- BeZnSn2As4 (space group I-4), (112) surface: DFT-r2SCAN (remark: may be polar) surface formation energy 0.82 J/m2
- Hf3VB8 (space group P6/mmm), (10-13) surface: DFT-r2SCAN surface formation energy 3.16 J/m2
- scheelite-type lead tungsten oxide (2 1 3) (space group I41/a, #88): DFT-r2SCAN surface formation energy 0.35 J/m2
- hexagonal InGaO3 (10-11) (space group P63/mmc, #194): DFT-r2SCAN surface formation energy 1.42 J/m2
- LaCu2BS4 (0001) (space group P3121, #152): DFT-r2SCAN surface formation energy 0.67 J/m2
- Pb3ZnO4 (1 1 0) (space group P213, #198): DFT-r2SCAN (remark: perhaps lowered by a distortion) surface formation energy 0.34 J/m2
- dilithium telluride (11-22) (space group P63/mmc, #194): r2SCAN+rVV10 surface formation energy 0.26 J/m2
- WAlC2 (10-13) (space group P63/mmc, #194): DFT-r2SCAN surface formation energy 1.89 J/m2
- Li2InSb (1 1 1) (space group Fm-3m, #225): r2SCAN+rVV10 surface formation energy 0.50 J/m2
- CuZnS2 (0001) (space group R3m, #160): DFT-r2SCAN surface formation energy 0.38 J/m2
- Zr3RuC (0 0 1) (space group P4/mmm, #123): DFT-PBEsol surface formation energy 2.18 J/m2
- Hf4O5N2 (space group I4cm), (100) surface: DFT-r2SCAN surface formation energy 2.24 J/m2
- LiNiAsO4 (0 0 1) (space group Imma, #74), another cut: r2SCAN+U (remark: may be polar) surface formation energy 1.42 J/m2
- HfZrO (1 1 0) (space group Cmmm, #65): DFT-r2SCAN surface formation energy 1.69 J/m2
- Pb2BiSn2PTe4 (space group Cm), (201) surface: DFT-r2SCAN (remark: may be polar) surface formation energy 0.25 J/m2
- Sb2TeS2 (0001) (space group R-3m, #166): r2SCAN+rVV10 surface formation energy 0.15 J/m2
- Gd2Mn2Ni5Cu3 (0 1 0) (space group Cmc21, #36): DFT-r2SCAN surface formation energy 1.77 J/m2
- oxygen difluoride (1 1 2) (space group Imm2, #44): r2SCAN+rVV10 surface formation energy 0.10 J/m2
- AgZnIn4 (1 0 1) (space group P4/nbm, #125): DFT-r2SCAN surface formation energy 0.53 J/m2
- VWSi4N8 (1 0 0) (space group Pmma, #51): DFT-r2SCAN surface formation energy 0.05 J/m2
- LiAlGe6 (1 -1 1) (space group P-1, #2): r2SCAN+rVV10 (remark: may be polar) surface formation energy 1.15 J/m2
- C40 niobium disilicide (21-31) (space group P6222, #180): DFT-r2SCAN surface formation energy 2.18 J/m2
- AgBeAuSiTe4 (1 0 2) (space group I-4, #82): DFT-r2SCAN surface formation energy 0.33 J/m2
- Rb3Au3Zn4 (10-13) (space group P-3m1, #164): DFT (LDA) surface formation energy 0.56 J/m2
- GdFeO3 (space group Pnma), (010) surface: DFT-r2SCAN surface formation energy 1.23 J/m2
- MgZn3Te4 (space group I-42m), (110) surface: r2SCAN+rVV10 surface formation energy 0.44 J/m2
- MgWMo2N6 (01-12) (space group R3m, #160): DFT-r2SCAN (remark: may be polar) surface formation energy 2.89 J/m2
- PdGeTe (2 1 0) (space group P213, #198): r2SCAN+rVV10 surface formation energy 0.96 J/m2
- NaSr2MgRe2O9 (0 0 1) (space group P4/mmm, #123): DFT-r2SCAN surface formation energy 1.17 J/m2
- ScAlZr12N16 (space group P4/mmm), (110) surface: DFT-r2SCAN surface formation energy 1.47 J/m2
- Mg4ZrN4 (1 1 1) (space group P-1, #2): DFT-r2SCAN surface formation energy 1.42 J/m2
- LiAu2Sn (1 1 0) (space group Fm-3m, #225): DFT-r2SCAN surface formation energy 0.56 J/m2